DFT results

- amorphous Ga-Zn oxide (Ga:Zn = 5:1), Ga atom (neighbours O at 1.83, 1.84, 1.85 and 1.86 Å; nearest metal Ga at 3.05 Å; 2.5 Å from the defect) at interstitial H (charge +1; as a hydroxyl; nearest metals Ga at 2.3 Å, Ga at 2.4 Å, Ga at 2.5 Å, Ga at 2.5 Å and Ga at 3.1 Å): LAK on r2SCAN geometries (remark: such values missed their lab check; a learned potential made the glass) ⁷¹Ga quadrupolar coupling constant C_Q 20.5 MHz, EFG tensor asymmetry 0.33
- amorphous indium gallium zinc oxide with an atomic ratio of In:Ga:Zn = 2:3:1, Ga atom (bonded to 4 O; 3.48 Å from the defect) at an O vacancy (charge +2; the missing O was bonded to 1 In and 2 Ga; nearest metals In at 2.1 Å, Ga at 2.3 Å, Ga at 2.5 Å, Ga at 2.6 Å and Ga at 3.5 Å): r²SCAN (remark: such values missed their lab check; a learned potential made the glass) ⁷¹Ga quadrupolar coupling constant C_Q -23.7 MHz, EFG tensor asymmetry 0.82